Simulation summary

Crystal  Space group  Case  Theory  Result
calcite-type GaBO3  -  -  PET-OMat-S (machine-learned potential)  lowest Γ-point phonon frequency excluding acoustic modes (imaginary reported as negative) 197.3 cm-1
spinel Mg2SiO4  -  sheared by +1.8% between the [001] and [110] axes  r²SCAN+D4  lowest Γ-point phonon frequency excluding acoustic modes (imaginary reported as negative) 207.0 cm-1
Ag2PdSn  P3m1  -  PET-OMat-S (machine-learned potential)  lowest Γ-point phonon frequency excluding acoustic modes (imaginary reported as negative) 48.49 cm-1
GaAlP2  P-4m2  -  LDA  lowest Γ-point phonon frequency excluding acoustic modes (imaginary reported as negative) 117.9 cm-1
Cd3SSeTe  P3m1  (0001) plane strained biaxially by -1.5%  PET-OMat-S (machine-learned potential)  lowest Γ-point phonon frequency excluding acoustic modes (imaginary reported as negative) 27.70 cm-1
wurtzite AlN  -  -0.8% uniaxial strain parallel to [0001]  MEAM (force field)  lowest Γ-point phonon frequency excluding acoustic modes (imaginary reported as negative) 201.9 cm-1
thortveitite-type In2Ge2O7  C2/m  +2% uniaxial deformation along [010], cell otherwise fixed  PBEsol  lowest Γ-point phonon frequency excluding acoustic modes (imaginary reported as negative) -40.67 cm-1; ε_∞ (isotropic average) 3.995; polarization-averaged long-wavelength refractive index 1.999
CdZn3S3Se  P3m1  on the lattice of MgZn3S3Se  PET-OMat-S (machine-learned potential)  lowest Γ-point phonon frequency excluding acoustic modes (imaginary reported as negative) 36.46 cm-1
V2WCN2  Pm  -  SevenNet-l3i5 (machine-learned potential)  lowest Γ-point phonon frequency excluding acoustic modes (imaginary reported as negative) -68.35 cm-1
CdZn5Te6  C222  -  LDA  lowest Γ-point phonon frequency excluding acoustic modes (imaginary reported as negative) 21.33 cm-1
Bi2Te2Se  -  isolated sheet, isotropic in-plane strain of +1.6%  PET-MAD-S 1.6 (machine-learned potential)  lowest Γ-point phonon frequency excluding acoustic modes (imaginary reported as negative) 32.36 cm-1
CoNi2Fe  I-4m2  -  EAM (force field)  lowest Γ-point phonon frequency excluding acoustic modes (imaginary reported as negative) 192.8 cm-1
RbLaS2  R-3m  (0001) plane strained biaxially by -1%  PBE  lowest Γ-point phonon frequency excluding acoustic modes (imaginary reported as negative) 64.42 cm-1
hcp Ti  -  (0001) plane strained biaxially by -2.4%  LDA  lowest Γ-point phonon frequency excluding acoustic modes (imaginary reported as negative) 105.5 cm-1
Li6PBi  P-6m2  biaxially strained by +1.5% in the (0001) plane, cell otherwise fixed  PET-OMAD-S (machine-learned potential)  lowest Γ-point phonon frequency excluding acoustic modes (imaginary reported as negative) 74.85 cm-1
Fe4Co3Ni  Cmmm  -  EAM (force field)  lowest Γ-point phonon frequency excluding acoustic modes (imaginary reported as negative) 122.0 cm-1